{"compound": "Al3BC3", "space_group": "P63cm", "method": "r2SCAN", "F_vib(50 K) [meV atom⁻¹]": 102, "F_vib(100 K) [meV atom⁻¹]": 101, "F_vib(200 K) [meV atom⁻¹]": 97, "F_vib(298 K) [meV atom⁻¹]": 89, "F_vib(600 K) [meV atom⁻¹]": 32, "F_vib(1000 K) [meV atom⁻¹]": -93}
{"compound": "CaGeSeO6", "space_group": "P-31c", "method": "r2SCAN", "F_vib(50 K) [meV atom⁻¹]": 79, "F_vib(100 K) [meV atom⁻¹]": 78, "F_vib(200 K) [meV atom⁻¹]": 72, "F_vib(298 K) [meV atom⁻¹]": 59, "F_vib(600 K) [meV atom⁻¹]": -13, "F_vib(1000 K) [meV atom⁻¹]": -162}
{"compound": "A15 Nb3Pt", "method": "r2SCAN", "F_vib(50 K) [meV atom⁻¹]": 25, "F_vib(100 K) [meV atom⁻¹]": 21, "F_vib(200 K) [meV atom⁻¹]": -2, "F_vib(298 K) [meV atom⁻¹]": -36, "F_vib(600 K) [meV atom⁻¹]": -183, "F_vib(1000 K) [meV atom⁻¹]": -437}
{"compound": "CaCoF6", "space_group": "R-3", "method": "r2SCAN+U", "F_vib(50 K) [meV atom⁻¹]": 57, "F_vib(100 K) [meV atom⁻¹]": 55, "F_vib(200 K) [meV atom⁻¹]": 43, "F_vib(298 K) [meV atom⁻¹]": 22, "F_vib(600 K) [meV atom⁻¹]": -78, "F_vib(1000 K) [meV atom⁻¹]": -267}
{"compound": "orthorhombic Ca3AlN3", "space_group": "Cmce, #64", "method": "r2SCAN", "F_vib(50 K) [meV atom⁻¹]": 62, "F_vib(100 K) [meV atom⁻¹]": 61, "F_vib(200 K) [meV atom⁻¹]": 52, "F_vib(298 K) [meV atom⁻¹]": 36, "F_vib(600 K) [meV atom⁻¹]": -52, "F_vib(1000 K) [meV atom⁻¹]": -224}
{"compound": "Hg2GeSiAs4", "space_group": "I-4", "method": "r2SCAN+rVV10", "F_vib(50 K) [meV atom⁻¹]": 29, "F_vib(100 K) [meV atom⁻¹]": 23, "F_vib(200 K) [meV atom⁻¹]": -1, "F_vib(298 K) [meV atom⁻¹]": -36, "F_vib(600 K) [meV atom⁻¹]": -184, "F_vib(1000 K) [meV atom⁻¹]": -441}
{"compound": "hexagonal SnSeS", "space_group": "P6_3mc, #186", "method": "r2SCAN+rVV10", "F_vib(50 K) [meV atom⁻¹]": 31, "F_vib(100 K) [meV atom⁻¹]": 27, "F_vib(200 K) [meV atom⁻¹]": 7, "F_vib(298 K) [meV atom⁻¹]": -23, "F_vib(600 K) [meV atom⁻¹]": -159, "F_vib(1000 K) [meV atom⁻¹]": -398}
{"compound": "YCuMgSe3", "space_group": "P21/m", "method": "r2SCAN", "F_vib(50 K) [meV atom⁻¹]": 27, "F_vib(100 K) [meV atom⁻¹]": 22, "F_vib(200 K) [meV atom⁻¹]": 1, "F_vib(298 K) [meV atom⁻¹]": -32, "F_vib(600 K) [meV atom⁻¹]": -175, "F_vib(1000 K) [meV atom⁻¹]": -425}
{"compound": "monoclinic ScV2O6", "space_group": "Cm, #8", "method": "r2SCAN+U", "F_vib(50 K) [meV atom⁻¹]": 73, "F_vib(100 K) [meV atom⁻¹]": 72, "F_vib(200 K) [meV atom⁻¹]": 64, "F_vib(298 K) [meV atom⁻¹]": 49, "F_vib(600 K) [meV atom⁻¹]": -32, "F_vib(1000 K) [meV atom⁻¹]": -194}
{"compound": "rhombohedral Y2CSe", "space_group": "R3m, #160", "method": "r2SCAN", "F_vib(50 K) [meV atom⁻¹]": 40, "F_vib(100 K) [meV atom⁻¹]": 37, "F_vib(200 K) [meV atom⁻¹]": 22, "F_vib(298 K) [meV atom⁻¹]": -3, "F_vib(600 K) [meV atom⁻¹]": -120, "F_vib(1000 K) [meV atom⁻¹]": -335}
{"compound": "MnOF2", "space_group": "P21/c", "method": "r2SCAN+U", "F_vib(50 K) [meV atom⁻¹]": 52, "F_vib(100 K) [meV atom⁻¹]": 49, "F_vib(200 K) [meV atom⁻¹]": 35, "F_vib(298 K) [meV atom⁻¹]": 13, "F_vib(600 K) [meV atom⁻¹]": -97, "F_vib(1000 K) [meV atom⁻¹]": -298}
{"compound": "PbZrO4", "space_group": "I41md", "method": "r2SCAN", "F_vib(50 K) [meV atom⁻¹]": 59, "F_vib(100 K) [meV atom⁻¹]": 57, "F_vib(200 K) [meV atom⁻¹]": 46, "F_vib(298 K) [meV atom⁻¹]": 28, "F_vib(600 K) [meV atom⁻¹]": -67, "F_vib(1000 K) [meV atom⁻¹]": -249}
{"compound": "cubic Sc4C3", "space_group": "I-43d, #220", "method": "r2SCAN", "F_vib(50 K) [meV atom⁻¹]": 64, "F_vib(100 K) [meV atom⁻¹]": 63, "F_vib(200 K) [meV atom⁻¹]": 55, "F_vib(298 K) [meV atom⁻¹]": 40, "F_vib(600 K) [meV atom⁻¹]": -44, "F_vib(1000 K) [meV atom⁻¹]": -211}
{"compound": "Cs2KCuF6 double perovskite", "method": "r2SCAN", "F_vib(50 K) [meV atom⁻¹]": 38, "F_vib(100 K) [meV atom⁻¹]": 34, "F_vib(200 K) [meV atom⁻¹]": 15, "F_vib(298 K) [meV atom⁻¹]": -14, "F_vib(600 K) [meV atom⁻¹]": -143, "F_vib(1000 K) [meV atom⁻¹]": -372}
{"compound": "trigonal triniobium octachloride (Nb3Cl8)", "space_group": "P-3m1, #164", "method": "r2SCAN+rVV10", "F_vib(50 K) [meV atom⁻¹]": 40, "F_vib(100 K) [meV atom⁻¹]": 38, "F_vib(200 K) [meV atom⁻¹]": 24, "F_vib(298 K) [meV atom⁻¹]": 0.0, "F_vib(600 K) [meV atom⁻¹]": -115, "F_vib(1000 K) [meV atom⁻¹]": -326}
{"compound": "orthorhombic TbCuB5O10", "space_group": "Ibam, #72", "method": "r2SCAN", "F_vib(50 K) [meV atom⁻¹]": 112, "F_vib(100 K) [meV atom⁻¹]": 111, "F_vib(200 K) [meV atom⁻¹]": 105, "F_vib(298 K) [meV atom⁻¹]": 94, "F_vib(600 K) [meV atom⁻¹]": 32, "F_vib(1000 K) [meV atom⁻¹]": -99}
{"compound": "monoclinic Ba6SeS5", "space_group": "C2/m, #12", "method": "r2SCAN+rVV10", "F_vib(50 K) [meV atom⁻¹]": 23, "F_vib(100 K) [meV atom⁻¹]": 17, "F_vib(200 K) [meV atom⁻¹]": -8, "F_vib(298 K) [meV atom⁻¹]": -44, "F_vib(600 K) [meV atom⁻¹]": -199, "F_vib(1000 K) [meV atom⁻¹]": -465}
{"compound": "BiIrSe", "space_group": "P213", "method": "r2SCAN", "F_vib(50 K) [meV atom⁻¹]": 27, "F_vib(100 K) [meV atom⁻¹]": 23, "F_vib(200 K) [meV atom⁻¹]": 2, "F_vib(298 K) [meV atom⁻¹]": -30, "F_vib(600 K) [meV atom⁻¹]": -171, "F_vib(1000 K) [meV atom⁻¹]": -419}
{"compound": "Rb3PtH5", "space_group": "P4/mbm", "method": "r2SCAN", "F_vib(50 K) [meV atom⁻¹]": 103, "F_vib(100 K) [meV atom⁻¹]": 98, "F_vib(200 K) [meV atom⁻¹]": 79, "F_vib(298 K) [meV atom⁻¹]": 53, "F_vib(600 K) [meV atom⁻¹]": -57, "F_vib(1000 K) [meV atom⁻¹]": -252}
{"compound": "tetragonal BiAlRuO6", "space_group": "P4_2nm, #102", "method": "r2SCAN", "F_vib(50 K) [meV atom⁻¹]": 73, "F_vib(100 K) [meV atom⁻¹]": 72, "F_vib(200 K) [meV atom⁻¹]": 65, "F_vib(298 K) [meV atom⁻¹]": 51, "F_vib(600 K) [meV atom⁻¹]": -26, "F_vib(1000 K) [meV atom⁻¹]": -183}
{"compound": "orthorhombic K2AuBi", "space_group": "Cmcm, #63", "method": "r2SCAN+rVV10", "F_vib(50 K) [meV atom⁻¹]": 13, "F_vib(100 K) [meV atom⁻¹]": 2, "F_vib(200 K) [meV atom⁻¹]": -34, "F_vib(298 K) [meV atom⁻¹]": -83, "F_vib(600 K) [meV atom⁻¹]": -276, "F_vib(1000 K) [meV atom⁻¹]": -593}
{"compound": "15R-zinc sulfide", "space_group": "R3m, #160", "method": "r2SCAN", "F_vib(50 K) [meV atom⁻¹]": 39, "F_vib(100 K) [meV atom⁻¹]": 36, "F_vib(200 K) [meV atom⁻¹]": 21, "F_vib(298 K) [meV atom⁻¹]": -5, "F_vib(600 K) [meV atom⁻¹]": -125, "F_vib(1000 K) [meV atom⁻¹]": -342}
{"compound": "cubic Mn3Ni20P6", "space_group": "Fm-3m, #225", "method": "r2SCAN", "F_vib(50 K) [meV atom⁻¹]": 42, "F_vib(100 K) [meV atom⁻¹]": 39, "F_vib(200 K) [meV atom⁻¹]": 25, "F_vib(298 K) [meV atom⁻¹]": 1, "F_vib(600 K) [meV atom⁻¹]": -114, "F_vib(1000 K) [meV atom⁻¹]": -324}
{"compound": "double perovskite Ca2NiWO6", "method": "r2SCAN+U", "F_vib(50 K) [meV atom⁻¹]": 65, "F_vib(100 K) [meV atom⁻¹]": 63, "F_vib(200 K) [meV atom⁻¹]": 55, "F_vib(298 K) [meV atom⁻¹]": 38, "F_vib(600 K) [meV atom⁻¹]": -48, "F_vib(1000 K) [meV atom⁻¹]": -219}
{"compound": "orthorhombic Tl2Au4S3", "space_group": "Pmmn, #59", "method": "r2SCAN", "F_vib(50 K) [meV atom⁻¹]": 22, "F_vib(100 K) [meV atom⁻¹]": 13, "F_vib(200 K) [meV atom⁻¹]": -20, "F_vib(298 K) [meV atom⁻¹]": -63, "F_vib(600 K) [meV atom⁻¹]": -239, "F_vib(1000 K) [meV atom⁻¹]": -531}
{"compound": "monoclinic Ca2CdTeO6", "space_group": "P2_1/c, #14", "method": "r2SCAN", "F_vib(50 K) [meV atom⁻¹]": 62, "F_vib(100 K) [meV atom⁻¹]": 60, "F_vib(200 K) [meV atom⁻¹]": 50, "F_vib(298 K) [meV atom⁻¹]": 33, "F_vib(600 K) [meV atom⁻¹]": -59, "F_vib(1000 K) [meV atom⁻¹]": -236}
{"compound": "maricite sodium iron phosphate", "method": "r2SCAN+U", "F_vib(50 K) [meV atom⁻¹]": 80, "F_vib(100 K) [meV atom⁻¹]": 79, "F_vib(200 K) [meV atom⁻¹]": 70, "F_vib(298 K) [meV atom⁻¹]": 53, "F_vib(600 K) [meV atom⁻¹]": -29, "F_vib(1000 K) [meV atom⁻¹]": -192}
{"compound": "monoclinic La2GaN3", "space_group": "C2/c, #15", "method": "r2SCAN", "F_vib(50 K) [meV atom⁻¹]": 52, "F_vib(100 K) [meV atom⁻¹]": 50, "F_vib(200 K) [meV atom⁻¹]": 37, "F_vib(298 K) [meV atom⁻¹]": 16, "F_vib(600 K) [meV atom⁻¹]": -89, "F_vib(1000 K) [meV atom⁻¹]": -285}
{"compound": "hexagonal NaSm3GeS7", "space_group": "P6_3, #173", "method": "r2SCAN", "F_vib(50 K) [meV atom⁻¹]": 37, "F_vib(100 K) [meV atom⁻¹]": 34, "F_vib(200 K) [meV atom⁻¹]": 18, "F_vib(298 K) [meV atom⁻¹]": -9, "F_vib(600 K) [meV atom⁻¹]": -131, "F_vib(1000 K) [meV atom⁻¹]": -353}
{"compound": "LaBS3", "space_group": "P21/m", "method": "r2SCAN", "F_vib(50 K) [meV atom⁻¹]": 53, "F_vib(100 K) [meV atom⁻¹]": 50, "F_vib(200 K) [meV atom⁻¹]": 33, "F_vib(298 K) [meV atom⁻¹]": 8, "F_vib(600 K) [meV atom⁻¹]": -108, "F_vib(1000 K) [meV atom⁻¹]": -317}
{"compound": "Rb2LiNiCl6", "space_group": "P-3m1", "method": "r2SCAN+U+rVV10", "F_vib(50 K) [meV atom⁻¹]": 27, "F_vib(100 K) [meV atom⁻¹]": 21, "F_vib(200 K) [meV atom⁻¹]": -2, "F_vib(298 K) [meV atom⁻¹]": -37, "F_vib(600 K) [meV atom⁻¹]": -186, "F_vib(1000 K) [meV atom⁻¹]": -444}
{"compound": "orthorhombic Sr3AsN", "space_group": "Pnma, #62", "method": "r2SCAN+rVV10", "F_vib(50 K) [meV atom⁻¹]": 29, "F_vib(100 K) [meV atom⁻¹]": 23, "F_vib(200 K) [meV atom⁻¹]": 1, "F_vib(298 K) [meV atom⁻¹]": -33, "F_vib(600 K) [meV atom⁻¹]": -178, "F_vib(1000 K) [meV atom⁻¹]": -431}